{"compound": "Zn_Si substitutional defect at the (011) twin boundary in MnP-type NiSi", "system": "site of lowest segregation energy, one solute atom per 0.66 nm²", "method": "DFT-r2SCAN", "minimum Zn-Ni distance from the solute [angstrom]": 2.38, "minimum Zn-Si distance from the solute [angstrom]": 2.61, "Bader charge of the Zn solute [e]": 0.32, "atomic volume of the Zn solute (Voronoi) [Å³]": 13.3}